| Formula | Space group | Case | Functional | Remark | ⁹¹Zr dipolar hyperfine term T (A∥ = a_iso + 2T) [MHz] |
|---|---|---|---|---|---|
| ordered Hf0.5Zr0.5O2 | Pc, no. 7 | defect pair of tungsten on the hafnium site and yttrium on the hafnium site, polar orthorhombic phase, Hf and Zr in alternate (001) planes, charge -1, spin 1, about C1 symmetry, nucleus: Zr with 7 O at 2.04 to 2.31 Å, 3.43 Å from the atom with the most spin | DD-PBE0 on HSE06 geometries | hardly checked against measurements for such a metal; the isotropic part lacks core polarization | -0.46 |
| monoclinic ZrO2 | P21/c | Sr on Zr's site next to Ta on Zr's site, charge 0, spin 1/2, about C1 symmetry, nucleus: Zr with 7 O at 2.04 to 2.31 Å, 3.91 Å from the atom with the most spin | r2SCAN on HSE06 geometries | this charge is never the stable one; the isotropic part lacks core polarization; in a test radical the isotropic part was over 25% off the all-electron value | -3.74 |
| ZrSiO4 (zirconium silicate) | I41/amd, no. 141 | defect pair of fluorine on the oxygen site and an oxygen vacancy, charge -2, spin 1/2, about Cs symmetry, nucleus: Zr with 7 O at 2.23 to 2.79 Å and 1 Si at 2.52 Å, with the most spin | HSE06 | hardly checked against measurements for such a metal; the orbital term is left out, and may be large; the isotropic part lacks core polarization | 16.8 |